Compound & System & Theory & Remark & Initial-state O 1s core-level binding energy shift relative to the O average in the defect-free film [eV] & Initial-state ΔBE(O 1s) vs. the same atom without the defect [eV] \\
\hline
amorphous In-Ga-Zn oxide (In:Ga:Zn = 2:1:1) & O atom (bonded to 1 In and 3 Zn; 3.94 Å from the defect) at interstitial H (charge +1; as a hydroxyl; nearest metals Zn at 2.5 Å, In at 2.6 Å, In at 2.7 Å, In at 2.9 Å and In at 3.2 Å) & r2SCAN & not checked against measurements; a learned potential made the glass; without the cell's charged background, about 0.2 eV higher per unit of positive charge; with the core hole its sign may differ & 0.42 & 0.23 \\
amorphous mixed oxide of indium, gallium and zinc in the atomic proportions 2:2:1 & O atom (bonded to 2 In and 1 Ga; 3.27 Å from the defect) at interstitial H (charge +1; as a hydroxyl; nearest metals In at 2.4 Å, In at 2.6 Å, Ga at 2.7 Å, In at 3.1 Å and In at 3.3 Å) & r2SCAN & not checked against measurements; a learned potential made the glass; includes a lasting rearrangement of the glass; without the cell's charged background, about 0.2 eV higher per unit of positive charge; with the core hole its sign may differ & 0.41 & 0.10 \\
amorphous InGaZnO4 (cooled at 270 K/ps) & O atom (bonded to 1 In, 1 Ga and 1 Zn; 3.28 Å from the defect) at an O vacancy holding one H (charge +1; as H on metal; the missing O was bonded to 1 In, 1 Ga and 2 Zn; nearest metals Zn at 1.6 Å, In at 2.2 Å, Zn at 2.6 Å, Ga at 3.1 Å and In at 3.4 Å) & r2SCAN & not checked against measurements; a learned potential made the glass; includes a lasting rearrangement of the glass; without the cell's charged background, about 0.2 eV higher per unit of positive charge; with the core hole its sign may differ & 0.50 & 0.14 \\
amorphous mixed oxide of indium, gallium and zinc in the atomic proportions 5:1:3 & O atom (bonded to 2 In and 1 Ga; 2.48 Å from the defect) at interstitial H (charge -1; as H on metal; nearest metals In at 2.0 Å, In at 2.0 Å, Zn at 2.4 Å, Zn at 2.8 Å and In at 3.6 Å) & r2SCAN & not checked against measurements; a learned potential made the glass; usually not the lowest form at this charge; without the cell's charged background, about 0.2 eV higher per unit of positive charge; with the core hole its sign may differ & -0.09 & -0.31 \\
amorphous mixed oxide of indium, gallium and zinc in the atomic proportions 1:3:6 & O atom (bonded to 2 Ga and 2 Zn; 2.51 Å from the defect) at an O vacancy (charge +2; the missing O was bonded to 1 Ga and 2 Zn; nearest metals Zn at 1.9 Å, Ga at 2.4 Å, Zn at 2.5 Å, Ga at 2.8 Å and Zn at 3.6 Å) & r2SCAN & not checked against measurements; a learned potential made the glass; without the cell's charged background, about 0.2 eV higher per unit of positive charge; with the core hole its sign may differ & 0.85 & 0.30 \\
amorphous mixed oxide of indium, gallium and zinc in the atomic proportions 10:1:1 & O atom (bonded to 3 In and 1 Zn; 3.35 Å from the defect) at an O vacancy holding two H (charge 0; as two H on metals; the missing O was bonded to 3 In and 1 Zn; nearest metals In at 2.1 Å, In at 2.2 Å, Zn at 2.3 Å, In at 3.1 Å and In at 3.2 Å) & r2SCAN & not checked against measurements; a learned potential made the glass; with the core hole its sign may differ & -0.34 & -0.51 \\
amorphous In-Ga-Zn oxide (In:Ga:Zn = 1:3:2) & O atom (bonded to 1 In, 1 Ga and 1 Zn; 3.45 Å from the defect) at an O vacancy (charge 0; the missing O was bonded to 2 In, 1 Ga and 1 Zn; nearest metals In at 1.8 Å, In at 1.9 Å, Ga at 2.2 Å, Zn at 2.5 Å and Ga at 3.6 Å) & r2SCAN & not checked against measurements; a learned potential made the glass; with the core hole its sign may differ & -0.51 & -0.26 \\
amorphous mixed oxide of indium, gallium and zinc in the atomic proportions 2:3:1 & O atom (bonded to 2 In and 1 Ga; 2.26 Å from the defect) at an O vacancy (charge +2; the missing O was bonded to 2 In, 1 Ga and 1 Zn; nearest metals Ga at 1.7 Å, Zn at 2.1 Å, In at 2.4 Å, In at 2.5 Å and In at 3.5 Å) & r2SCAN & not checked against measurements; a learned potential made the glass; includes a lasting rearrangement of the glass; without the cell's charged background, about 0.2 eV higher per unit of positive charge; with the core hole its sign may differ & 0.10 & 0.38 \\
non-crystalline Ga-Zn oxide of metal composition Ga:Zn = 5:1 & O atom (bonded to 3 Ga; 2.77 Å from the defect) at interstitial H (charge -1; as a hydroxyl; nearest metals Ga at 2.4 Å, Ga at 2.6 Å, Ga at 2.6 Å, Ga at 2.8 Å and Zn at 2.8 Å) & r2SCAN & not checked against measurements; a learned potential made the glass; it may ionize in a larger cell; metals trap two of the electrons, and in HSE06 such forms are almost never as stable as charge +1; includes a lasting rearrangement of the glass; without the cell's charged background, about 0.2 eV higher per unit of positive charge; with the core hole its sign may differ & -0.27 & 0.04 \\
amorphous mixed oxide of indium, gallium and zinc in the atomic proportions 3:1:2 & O atom (bonded to 1 In and 3 Zn; 3.05 Å from the defect) at interstitial H (charge -1; as a hydroxyl; nearest metals Zn at 2.2 Å, In at 2.4 Å, In at 2.6 Å, In at 2.7 Å and Ga at 3.0 Å) & r2SCAN & not checked against measurements; a learned potential made the glass; metals trap two of the electrons, and in HSE06 such forms are almost never as stable as charge +1; without the cell's charged background, about 0.2 eV higher per unit of positive charge; with the core hole its sign may differ & 0.03 & -0.27 \\
non-crystalline In-Zn oxide of metal composition In:Zn = 1:2 & O atom (neighbours In at 2.09 Å (which has 5 O), In at 2.10 Å (6 O), Zn at 2.15 Å (5 O), Zn at 2.15 Å (4 O); 2.5 Å from the defect) at interstitial H (charge -1; as H on metal; nearest metals Zn at 1.7 Å, Zn at 1.7 Å, Zn at 1.8 Å, Zn at 2.8 Å and In at 3.2 Å) & r2SCAN & not checked against measurements; a learned potential made the glass; it may ionize in a larger cell; usually not the lowest form at this charge; without the cell's charged background, about 0.2 eV higher per unit of positive charge; with the core hole its sign may differ & -0.45 & -0.60 \\
amorphous In-Ga oxide (In:Ga = 1:5) & O atom (bonded to 2 In and 1 Ga; to 2 In and 2 Ga without the defect; 2.71 Å from the defect) at an O vacancy (charge +2; the missing O was bonded to 1 In and 2 Ga; nearest metals Ga at 2.0 Å, In at 2.4 Å, Ga at 2.5 Å, Ga at 3.4 Å and Ga at 3.7 Å) & r2SCAN & not checked against measurements; a learned potential made the glass; the structure isn't a minimum in HSE06; includes a lasting rearrangement of the glass; without the cell's charged background, about 0.2 eV higher per unit of positive charge; with the core hole its sign may differ & -0.11 & -0.47 \\